Calculated properties

| Crystal | Space group | System | Theory | Result |
|---|---|---|---|---|
| triclinic Au₄TeSeS₆ | P1, No. 1 | - | HSE06 hybrid DFT | computed E_g^dir 1.891 eV; median of the optical transition energies 4.561 eV |
| triclinic Be₂AlGaSi₂N₆ | P1, No. 1 | - | HSE06 hybrid DFT | computed bandgap 6.14 eV |
| rhombohedral PtZr₂S₃Se₃ | R3, No. 146 | - | MACE-MPA-0+D3(BJ) (machine-learned potential) | elastic stiffness constant C44 8.56 GPa; Poisson's ratio ν_H in the Hill approximation 0.355 |
| trigonal Hf₃S₅Te | P3m1, No. 156 | - | DFT-LDA | density of electronic states g(E) within roughly 0.2 eV on either side of the Fermi level 0.204 states/eV per atom |
| fluorite AmO₂ | - | - | PBEsol+SOC | magnetization M 1.55 μB per atom |
| cubic HfZrIr₆B | F-43m, No. 216 | - | DFT (PBEsol) | computed bandgap 0.00 eV |
| tetragonal FeCo₂In | P4/mmm, No. 123 | - | r2SCAN meta-GGA | magnetization M 1.34 μB per atom |
| cubic MgAlBr₆ | Fm-3m, No. 225 | - | HSE06 hybrid DFT | density of electronic states g(E) within roughly 0.2 eV on either side of the Fermi level 0.654 states/eV per atom |
| MnGeO2 | Cmc21 | - | r2SCAN+rVV10 | computed bandgap 1.33 eV |
| orthorhombic Zr₂HfRh₃ | Immm, No. 71 | - | DFT (PBEsol) | volume per atom 17.5 A^3/atom |
| monoclinic B₆As₅Sb | Pm, No. 6 | -3% biaxial (100) strain at constant perpendicular cell length | GFN1-xTB (tight binding) | harmonic average of the effective mass of holes over crystal directions 0.211 mₑ; strain energy per atom 32.46 meV/atom; direction-averaged in-plane stress σ_ip (positive for tension) -13.77 GPa |
| monoclinic Cu₂Ga₂S₃Te | C2, No. 5 | - | DFT (PBEsol) | lowest optical phonon frequency at Γ (imaginary shown as negative) 68.65 cm⁻¹ |